Compound	Symmetry	System	Functional	Remark	Result	lab value
triclinic K8Ag8Mg8HfSn7O32	P1, No. 1	(101) face	r2SCAN+rVV10	-	surface energy σ 1.04 J/m²	-
hexagonal Cr3GeC6Te2	P-6m2, No. 187	-	r2SCAN	-	volume per atom 16.9 Å³/atom	-
rhombohedral ordered Hf0.5Ti0.5C	R-3m, No. 166	(10-14) face	r2SCAN	-	nitrogen adsorption energy calculated with the r²SCAN functional -0.32 eV	-
GeSi4Cl2	P-3m1	(0001) surface	r2SCAN+D4	-	surface energy σ 0.08 J/m²	-
orthorhombic Zr3NbMoMnGe3	Pmn21, No. 31	(113) face	r2SCAN	-	surface energy σ 1.78 J/m²	-
orthorhombic RhSn12Ge2AsO32	Fmmm, No. 69	-	HSE06	-	volume per atom 11.4 Å³/atom	-
orthorhombic TlMgI3	Pnma, No. 62	(102) face	r2SCAN	-	surface energy σ 0.12 J/m²	-
CrSi2-type WAl2	-	(11-20) face	r2SCAN	perhaps lowered by a distortion	surface energy σ 1.84 J/m²	-
trigonal K2Mo6Se3S3	P-3, No. 147	-	HSE06	-	calculated smallest valence-to-conduction band separation at the same k-point 0.41 eV	-
PbLaRhTiO6	Pc	-	r2SCAN	-	bulk elastic modulus 190 GPa	-
triclinic CrTi2O5	P-1, No. 2	-	r2SCAN+U	-	theoretical density 4.48 g/cm^3; ΔE vs. competing phases -1 meV atom⁻¹	-
hexagonal Zr4C3As	P63/mmc, No. 194	(10-12) face	r2SCAN	-	surface energy σ 2.17 J/m²	-
trigonal KNb3Cl8	P3m1, No. 156	-	r2SCAN+rVV10	-	bulk elastic modulus 28 GPa	-
CsAc3Sb2S2	R-3m	-	HSE06	-	calculated smallest valence-to-conduction band separation at the same k-point 1.29 eV; calculated band gap including spin-orbit coupling 0.60 eV	-
tetragonal Be4CdPo4Te	I-4, No. 82	interstitial H atom	the study of a defect (r2SCAN, against HSE06's band edges)	-	defect formation energy at mid-gap under the most favorable growth conditions 1.25 eV	-
HgW2Se2S2	P63/mmc	-	r2SCAN	-	net spin moment 0.00 μ_B/atom	-
Ba10V6O25	P-6	(10-11) surface	r2SCAN	-	surface energy σ 0.60 J/m²	-
monoclinic Co2PtGe4As2	P21/c, No. 14	(20-1) face	r2SCAN	-	surface energy σ 1.17 J/m²	-
hexagonal Sc3Ti2Ge3	P63/mcm, No. 193	(10-12) face	PBEsol	-	work function 3.86 eV	-
orthorhombic Ti2VFe6AlSi2	Immm, No. 71	-	r2SCAN+rVV10	-	volume per atom 11.2 Å³/atom	-
orthorhombic Cu2MgSiTe4	Pmn21, No. 31	-	r2SCAN+rVV10	-	bulk elastic modulus 54 GPa	-
hexagonal CsTh2As3	P63/mmc, No. 194	-	r2SCAN+rVV10	-	minimum swap energy ΔE_swap over pairs of unlike atoms 4.23 eV	-
monoclinic Na8Mg9Al6SiP16	Cm, No. 8	-	r2SCAN	-	bulk elastic modulus 45 GPa	-
monoclinic PbAs2O6	C2/c, No. 15	-	HSE06 with spin-orbit coupling where it matters, over all directions	-	electron effective mass 0.68 m_e	-
α-As2Te3	-	-	r2SCAN+D4	-	elastic shear modulus 17 GPa; elastic modulus 41 GPa	-
BiCoTeO6	P-31c	-	r2SCAN	-	volume per atom 12.4 Å³/atom	-
orthorhombic Hf2TiO6	Pbcn, No. 60	-	r2SCAN	-	theoretical density 8.08 g/cm^3; ΔE vs. competing phases 22 meV atom⁻¹; E_coh per atom 7.45 eV per atom	-
monoclinic Ti2O3	C2/c, No. 15	(10-1) face, on: cation	r2SCAN+U	-	energy of adsorption of H2O at a metal or metalloid ion site -1.09 eV; energy of adsorption of NH3 at a metal or metalloid ion site -1.19 eV; adsorption energy difference (H2O minus NH3) at a metal or metalloid cation site 0.09 eV	-
Mn4CoGeB2	I4/mcm	-	revTPSS	-	net spin moment 1.30 μ_B/atom	-
PtCOI2	C2/c	-	r2SCAN+rVV10	-	magnitude of the lattice energy 128.7 kJ/mol	-
rhombohedral Zn3Al5Re4O11N5	R3m, No. 160	-	r2SCAN	-	electronic dielectric permittivity εel (r2SCAN meta-GGA) 5.12	-
monoclinic Pd5B2	C2/c, No. 15	-	r2SCAN	-	theoretical density 10.57 g/cm^3; ΔE vs. competing phases 8 meV atom⁻¹; E_coh per atom 4.96 eV per atom; DOS at the Fermi level 0.31 per eV per atom	density = 10.684 g/cm³ (X-ray)